We ran DFT (PBEsol) on the band of the O-H stretch of hydrogen-bonded OH bonded to Si (the higher in wavenumber of 2 such; one mode per cell) at the reacting site after the step O-SiMe3* + SiH(NMe2)3 → O-SiH(NMe2)2* + SiMe3(NMe2) (earlier: SiMe3(NMe2) binds at O-H and loses NMe2 as HNMe2) on alpha-cristobalite SiO2 (101) surface carrying 4.9 × 10¹⁴ single silanols/cm² (lateral cell size 1.6 nm²) (remark: such values missed their lab check in r2SCAN+rVV10; the product may have lower forms) and found that its harmonic frequency ω is 3221 cm-1.